Q: What does r2SCAN meta-GGA give for GeTe (germanium telluride) in #160 (polar rhombohedral structure, shear on the (0001) plane along [1̄21̄0], other stress components relaxed)?
A: The volume change (at 1.4% shear strain) is 0.0 %, the volume change (at 3.5% shear strain) is 0.3 %, the volume change (at 4.4% shear strain) is 0.4 %, the volume change (at 5.2% shear strain) is 0.5 % and the volume change (at 5.7% shear strain) is 0.4 %.

Q: What does r2SCAN meta-GGA give for BeO (beryllium oxide) in #186 (B4 structure, fully relaxed (pure) shear in the (0001)[21̄1̄0] system)?
A: The volume change (at 21% shear strain) is 0.1 %, the volume change (at 24.5% shear strain) is 0.0 %, the volume change (at 28% shear strain) is -0.1 %, the volume change (at 31.5% shear strain) is -0.3 %, the volume change (at 35% shear strain) is -0.5 % and the volume change (at 38.5% shear strain) is -0.9 %.

Task: estimate the DFT (PBEsol) result for CoFe (equiatomic iron-cobalt) in #221 (sheared along [11̄1] on (110), cell otherwise free to relax).
Answer: volume change (at 17.5% shear strain) 0.0 %, volume change (at 19.2% shear strain) -0.1 % and volume change (at 21% shear strain) -0.2 %

Q: What does r2SCAN meta-GGA give for MoP (molybdenum phosphide) in #187 (WC prototype, fully relaxed shear in the (101̄0)[1̄21̄0] slip system)?
A: The volume change (at 1.4% shear strain) is 0.0 %, the volume change (at 3.5% shear strain) is 0.0 %, the volume change (at 7% shear strain) is 0.1 %, the volume change (at 10.5% shear strain) is 0.3 %, the volume change (at 14% shear strain) is 0.4 % and the volume change (at 17.5% shear strain) is 0.5 %.

Q: What does r2SCAN meta-GGA give for GaN in F-43m (in tension along [100], other stresses relaxed)?
A: The volume change (at 30% tensile strain) is 16.5 % and the volume change (at 32.5% tensile strain) is 18.6 %.

Task: estimate the r2SCAN meta-GGA result for Ru (ruthenium) in #225 (under [110] uniaxial tensile stress).
Answer: volume change (at 1% tensile strain) 0.5 % and volume change (at 2.5% tensile strain) 1.3 %

Q: What does r2SCAN meta-GGA give for GaP (gallium phosphide) in #216 (sheared along [1̄1̄2] on (111), cell otherwise free to relax)?
A: The volume change (at 35% shear strain) is 0.4 %.

Task: estimate the r2SCAN meta-GGA result for TiO₂ (titanium dioxide) in #136 (rutile-type, tension parallel to [001] (other stress components fully relaxed)) (remark: past the first instability in r2SCAN).
Answer: volume change (at 15% tensile strain) 4.7 %, volume change (at 17.5% tensile strain) 5.8 %, volume change (at 20% tensile strain) 6.9 %, volume change (at 22.5% tensile strain) 8.1 %, volume change (at 25% tensile strain) 9.3 % and volume change (at 27.5% tensile strain) 10.6 %

Task: estimate the r2SCAN meta-GGA result for BeSe (beryllium selenide) in #216 (under [110] uniaxial tensile stress).
Answer: volume change (at 15% tensile strain) 7.6 %, volume change (at 17.5% tensile strain) 8.7 %, volume change (at 20% tensile strain) 9.7 %, volume change (at 22.5% tensile strain) 10.7 %, volume change (at 25% tensile strain) 11.7 % and volume change (at 27.5% tensile strain) 12.5 %

Task: estimate the r2SCAN meta-GGA result for FeAl in Pm-3m (in tension along [111], other stresses relaxed) (remark: a lower, probably false magnetic state was set aside; run without spin, though a magnetic state lies lower at the highest stress).
Answer: volume change (at 15% tensile strain) 8.7 %

Task: estimate the r2SCAN meta-GGA result for an ordered substitutional alloy with Al occupying 1/16 of the Mo sites in Mo (molybdenum) in #229 (Mo₁₅Al (Pm-3m), neutral cell, [100] uniaxial tension with lateral and shear stresses relaxed).
Answer: volume change (at 1% tensile strain) 0.5 %, volume change (at 2.5% tensile strain) 1.1 %, volume change (at 5% tensile strain) 2.3 %, volume change (at 7.5% tensile strain) 3.3 %, volume change (at 10% tensile strain) 4.2 % and volume change (at 12.5% tensile strain) 4.8 %

Task: estimate the r2SCAN meta-GGA result for BAs in F-43m (in uniaxial strain normal to (100), lateral lattice held).
Answer: volume change (at 1.2% tensile strain) 1.2 %, volume change (at 3% tensile strain) 3.0 %, volume change (at 6% tensile strain) 6.0 %, volume change (at 9% tensile strain) 9.0 %, volume change (at 12% tensile strain) 12.0 % and volume change (at 15% tensile strain) 15.0 %

Task: estimate the r2SCAN meta-GGA result for CdTe (cadmium telluride) in #216 (compressed along the [110] axis, cell otherwise free to relax) (remark: past the first instability in r2SCAN).
Answer: volume change (at 12% compressive strain) -5.4 %, volume change (at 14% compressive strain) -6.6 %, volume change (at 16% compressive strain) -7.8 %, volume change (at 18% compressive strain) -9.0 %, volume change (at 20% compressive strain) -10.2 % and volume change (at 22% compressive strain) -11.0 %

Q: What does r²SCAN+rVV10 give for HfS₂ (hafnium disulfide) in #164 (1T polytype, pulled in tension in the [21̄1̄0] direction, other stresses relaxed) (remark: past the first instability in r2SCAN+rVV10)?
A: The volume change (at 15% tensile strain) is 6.7 %, the volume change (at 17.5% tensile strain) is 6.9 %, the volume change (at 20% tensile strain) is 6.8 %, the volume change (at 22.5% tensile strain) is 6.1 %, the volume change (at 23.8% tensile strain) is 4.9 % and the volume change (at 25% tensile strain) is 3.2 %.

Q: What does DFT (PBEsol) give for Ni (nickel) in #225 (sheared along [11̄0] on (111), cell otherwise free to relax)?
A: The volume change (at 15.8% shear strain) is 0.7 % and the volume change (at 17.5% shear strain) is 0.8 %.

Task: estimate the r2SCAN meta-GGA result for CoSi₂ (cobalt disilicide) in #225 (fluorite structure, (110)[001] shear, other stress components relaxed) (remark: the structure may change to another form before the highest stress; past the first instability in r2SCAN).
Answer: volume change (at 14.9% shear strain) 0.6 %, volume change (at 15.8% shear strain) 0.7 %, volume change (at 16.6% shear strain) 0.8 %, volume change (at 17.5% shear strain) 0.8 %, volume change (at 21% shear strain) 0.9 % and volume change (at 24.5% shear strain) 0.9 %